First-principles data

formula, space group, case, method, remark, result
clean NiAl(110), -, "surface Al atom (bonded to 6 Ni and 4 Al, and to O of the adsorbate; 0.1 Å above the adsorbate-free surface's top heavy atom; one of 2 alike) beside intact adsorbed HCOOH, at a coverage of 1.08/nm²", r2SCAN ΔSCF on r2SCAN+rVV10 geometries, "its lab check passed, but had no case like this; its calibration, in a metal, may not carry over", "Al 2p3/2 binding energy (referenced to the Fermi level, calibrated to one measured line) 72.67 eV"
orthorhombic Pt3Ge2, Cmcm, "at the r2SCAN equilibrium geometry, lattice constants ordered a < c < b", DFT-PBEsol, -, "ρ₀λ product along a (constant mean free path approximation) 9.08 ×10⁻¹⁶ Ω m²; (ρ₀λ)_b, constant mean free path 17.1 ×10⁻¹⁶ Ω m²; resistivity–mean free path product for transport along c, constant-λ approximation 16.5 ×10⁻¹⁶ Ω m²; resistivity-mean free path product ρλ in the constant-λ approximation (from the orientationally averaged conductivity) 13.1 ×10⁻¹⁶ Ω m²"
monoclinic (P21/c) ZrO2 with Sn on 6.25% of the cation sites, -, "stress-free, one quasi-random Zr30Sn2O64 cell", r2SCAN+rVV10, not checked against measurements, "bulk modulus K (VRH) 164 GPa; Hill average of the shear modulus, μH 88 GPa"
bare Mo(110) versus amorphous SiO2 with 4.1 OH per nm², -, "initial uptake of Mo(C6H6)2 after the inhibitor acetic acid (100 Pa; a full layer wherever it stays), precursor at 10 Pa", transition-state theory on rev-vdW-DF2//r2SCAN+rVV10 (no better than guessing on published processes), "this method missed its lab check on sticking probabilities; first steps on ideal surfaces, not a film's selectivity; one patch of a glass that a learned potential made; the slab has a lower form; this approach missed its lab check on selectivity; uptake on SiO2 is rough", log10 of the Mo(110)/SiO2 uptake rate ratio at 150 °C 0.1